Calculated properties

alpha-GaN, Be–Mn complex (Be_{Ga}–Mn_{Ga}), charge +1, spin 1, about Cs symmetry, nucleus: Ga with 4 N at 1.93 to 2.03 Å, 3.22 Å from the atom with the most spin, mean of 2 alike
functional: HSE
quadrupole coupling eQVzz/h of ⁶⁹Ga: 22.9 MHz
field-gradient asymmetry η: 0.16
net spin on the atom (in its Voronoi cell): 0.007 electrons
net s spin on the atom (in its PAW sphere): 0.003 electrons
net p spin on the atom (in its PAW sphere): 0.005 electrons

monoclinic Ga2O3, Ti replacing Ga (Ti_{Ga}), charge 0, spin 1/2, on the Ga site with 6 O at a mean 2.00 Å, about Cs symmetry, nucleus: Ga with 4 O at 1.82 to 1.86 Å, 3.32 Å from the atom with the most spin, mean of 2 alike
functional: PBEsol on HSE06 geometries
quadrupole coupling eQVzz/h of ⁶⁹Ga: 14.1 MHz
net spin on the atom (in its Voronoi cell): 0.002 electrons